Calculated properties

Cu<sub>8</sub>ZnBe<sub>15</sub>Ga<sub>8</sub>Te<sub>32</sub> [P-4] | HSEsol | theoretical band gap 1.60 eV
Ca2As [R-3m] | optB86b-vdW | theoretical band gap 0.00 eV
Cu<sub>2</sub>CrS<sub>4</sub> [P-42m], (001) facet, without spin polarization | r2SCAN+rVV10 | ionization potential 5.59 eV
Zr<sub>3</sub>N<sub>2</sub> [R-3c], (01-12) facet, slab: large | the study of adsorption in HSE06 (starting from r2SCAN's structures) | adsorption energy of CO by HSE06 -2.182 eV
Mo<sub>3</sub>Pt<sub>2</sub>N [P4<sub>1</sub>32], (110) facet | r²SCAN | surface energy 2.76 J/m²
K<sub>2</sub>Ga<sub>4</sub>O<sub>7</sub> [P2<sub>1</sub>/c], (10-2) facet | r2SCAN+rVV10 | semilocal ionisation energy 6.83 eV | semilocal electron affinity 3.59 eV
Ag<sub>2</sub>In<sub>2</sub>Se<sub>3</sub>S [C2] | HSE | theoretical band gap 1.17 eV
Cs2MgSnTe4 [I-42m] | HSE | theoretical least direct gap 2.20 eV
Rb<sub>8</sub>Na<sub>16</sub>TaSb<sub>7</sub>Se<sub>32</sub> [I-42m] | HSEsol | theoretical band gap 2.59 eV
LuNi<sub>4</sub>B [P6/mmm] | r²SCAN | energy of formation -0.48 eV per atom
Mg<sub>4</sub>Te<sub>3</sub>Se [P-4m2] | r2SCAN+rVV10 | bulk modulus 41 GPa
MgS [F-43m], temperature: 300 | PET-OMAD, anharmonic (SCPH), static frequency at 300 K, on a structure that the potential relaxed and DFT didn't | static frequency of the lowest optical mode at Γ at 300 K by SCPH in a learned potential 317 cm⁻¹
Ti<sub>3</sub>NbAl<sub>2</sub> [P-3m1], (11-21) facet | r²SCAN | surface energy 2.33 J/m²
Zr<sub>3</sub>SnO<sub>8</sub> [Cmmm], neutral Zr vacancy defect (Vac<sub>Zr</sub>), Zr-rich limit | r²SCAN | defect formation energy 16.32 eV
Fe<sub>6</sub>BP [C2] | r²SCAN | density 7.33 g/cm³ | energy above competing phases 21 meV/atom | cohesive energy 4.90 eV/atom | states at Fermi level 0.53 per eV per atom
Bi<sub>3</sub>Al<sub>5</sub>O<sub>12</sub> [Ia-3d], Bi-site Pd (Pd<sub>Bi</sub>) | the study of a defect (r2SCAN, against HSE06's band edges) | defect's formation energy in mid-gap, under the growth that favours it 0.89 eV | defect's formation energy in mid-gap on its cheapest site, under the growth that favours it 0.89 eV
Ga<sub>2</sub>SiS [P-4m2] | HSE | net moment 0.00 μB per atom
AlTa<sub>2</sub>O<sub>6</sub> [P4<sub>2</sub>/mnm], Ni interstitial (Ni<sub>i</sub>) | r²SCAN | binding energy of one added Ni atom -3.40 eV | volume that one added Ni atom takes up 7.8 Å³ | change of the cell's net moment with one Ni atom added 4 μB
Cd<sub>3</sub>TeSe<sub>2</sub> [Fdd2] | DD-r2SCANH with spin-orbit coupling | theoretical band gap 1.57 eV
Fe<sub>3</sub>Co<sub>3</sub>Si<sub>2</sub> [R3m], (01-18) facet | r²SCAN | adsorption energy of H by r2SCAN -0.86 eV | adsorption energy of S by r2SCAN -2.58 eV | adsorption energy of H less that of S by r2SCAN 1.72 eV
MnPd<sub>7</sub>Ge<sub>2</sub> [I4/mmm] | r²SCAN | energy of formation -0.46 eV per atom
Rh4AlSi3 [R3] | r²SCAN | bulk modulus 217 GPa
silver carbonate [P2<sub>1</sub>/m] | r²SCAN | shear modulus 17 GPa | Young's modulus 46 GPa
YWB<sub>4</sub> [Pbam] | r2SCAN+rVV10 | volume 10.6 Å³ per atom